First-principles data

Sr2Pt7O18 (P-1) by r2SCAN meta-GGA => Pt–O nearest-neighbor distance 1.94 Å, Sr–O nearest-neighbor distance 2.63 Å
BaMg2As2 (Pnma) by HSE06 hybrid DFT => calculated minimum direct band gap 1.70 eV, calculated E<sub>g</sub> (with SOC) 1.64 eV
TiNbIrPt (No. 47) by r2SCAN meta-GGA => plasma frequency 6.57 eV, rms Fermi velocity ⟨v_F²⟩^(1/2) 5.32 ×10⁵ m/s, product of resistivity and mean free path 6.63 ×10⁻¹⁶ Ω m², lowest Drude plasma frequency 6.13 eV, maximum plasma energy ħω_p 7.05 eV, best-axis ρλ 6.26 ×10⁻¹⁶ Ω m²
K<sub>2</sub>Mn<sub>3</sub>(AsO<sub>4</sub>)<sub>3</sub> (No. 15) by r²SCAN+U => K 3p electron count per atom (filled states) 6.0, K 3p-band center vs. E<sub>F</sub> (occupied states) -12.32 eV, Mn 3d electron count per atom (filled states) 5.1, Mn 3d-band center vs. E<sub>F</sub> (occupied states) -3.09 eV, As 4s electron count per atom (filled states) 0.5, As 4s-band center vs. E<sub>F</sub> (occupied states) -9.80 eV
DyPtGe<sub>2</sub> (No. 71) by r2SCAN meta-GGA => Dy 5d electron count per atom (filled states) 2.2, Dy 5d-band center vs. E<sub>F</sub> (occupied states) -3.12 eV, Pt 5d electron count per atom (filled states) 8.9, Pt 5d-band center vs. E<sub>F</sub> (occupied states) -4.46 eV, Ge 4s electron count per atom (filled states) 1.4, Ge 4s-band center vs. E<sub>F</sub> (occupied states) -9.28 eV
LiVS2 (P-3m1) by HSE06 hybrid DFT => calculated energy band gap 1.4 eV
Sr3PbBr6Cl2 (C2/m) by r²SCAN+rVV10 => m<sub>h</sub>* (4° from a) 1.0 m_0, m<sub>h</sub>* along b 3.7 m_0, effective mass of holes at 4° to the ab-plane normal 7.9 m_0
La<sub>2</sub>Pd<sub>9</sub>Ga (No. 65) by r2SCAN meta-GGA => Ga quadrupolar coupling magnitude 37.1 MHz, frequency of the uppermost Ga NQR line 19.8 MHz
PbNpF<sub>6</sub> (No. 225) by r²SCAN+U => Pb 6s electron count per atom (filled states) 1.9, mean energy of the filled lead 6s states measured from the valence band edge -5.03 eV, Pb 6p electron count per atom (filled states) 0.6, mean energy of the filled lead 6p states measured from the valence band edge -4.47 eV, Np 6d electron count per atom (filled states) 1.1, mean energy of the filled neptunium 6d states measured from the valence band edge -4.15 eV
Zn<sub>2</sub>Ti<sub>2</sub>SnO<sub>7</sub> (No. 63) by r2SCAN meta-GGA => average volume per atom 14 Å3/atom
C<sub>4</sub>H<sub>10</sub>ClNO<sub>2</sub> (No. 14) by r²SCAN+rVV10 => N 2p electron count per atom (filled states) 3.8, mean energy of the filled nitrogen 2p states measured from the valence band edge -7.07 eV, Cl 3p electron count per atom (filled states) 5.7, mean energy of the filled chlorine 3p states measured from the valence band edge -0.31 eV
RbGdMnS<sub>3</sub> (No. 63) by r2SCAN meta-GGA => Θ<sub>CW</sub> -203 K
Ni<sub>8</sub>GaGe<sub>2</sub> (No. 12) by r2SCAN meta-GGA => Im ε<sub>inter</sub> at ħω = 0.5 eV 73, Im ε<sub>inter</sub> at ħω = 0.75 eV 51, Im ε<sub>inter</sub> at ħω = 1 eV 36, Im ε<sub>inter</sub> at ħω = 1.25 eV 29, Im ε<sub>inter</sub> at ħω = 1.5 eV 24, Im ε<sub>inter</sub> at ħω = 2 eV 15
YZnGe (No. 194) by r2SCAN meta-GGA => electric field gradient (EFG) V<sub>zz</sub> at zinc nuclei 2.36 ×10²¹ V/m², Zn quadrupolar asymmetry parameter η<sub>Q</sub> 0.00, Zn quadrupolar coupling magnitude 6.97 MHz, frequency of the uppermost Zn NQR line 2.09 MHz, electric field gradient (EFG) V<sub>zz</sub> at germanium nuclei -2.66 ×10²¹ V/m², Ge quadrupolar asymmetry parameter η<sub>Q</sub> 0.00
MnHPO<sub>3</sub> (No. 14) by r²SCAN+U => E above hull 0.0 meV/atom, mass per unit volume 3.15 g/cm³
Rh14IrPt (Amm2) by r2SCAN meta-GGA => calculated energy band gap 0.0 eV